DFT results

r2SCAN+rVV10 gives a surface Ta atom (bonded to 10 Ta, and to Cl of the adsorbate; 0.1 Å above the adsorbate-free surface's top heavy atom; one of 3 alike) beside the adsorbed product of the step SiH2Cl2 → SiH2Cl* + Cl* on pristine tantalum (110) substrate (adsorption density 0.81 nm⁻²) (remark: the product may have lower forms) a shortest Ta-Ta bond distance of 2.80 angstrom, a largest bonded Ta–Ta distance of 3.43 angstrom and a substrate–adsorbate bond distance d(Ta–Cl) of 2.53 angstrom.